Calculated properties

| compound | system | functional | remark | Franck–Condon energy EFC in final charge state 0, from the ground-state geometry of initial charge state -1 [eV] | Franck–Condon energy EFC in final charge state -1, from the ground-state geometry of initial charge state 0 [eV] |
|---|---|---|---|---|---|
| c-silicon | nearest-neighbor F_i–Au_Si pair, total magnetic moment 2 μB for q = 0 and 1 μB for q = -1 | r2SCAN meta-GGA | it has rearranged away from the named sites; the spin is unsure; a lower electronic state was found; such values missed their lab check | 0.20 | 0.13 |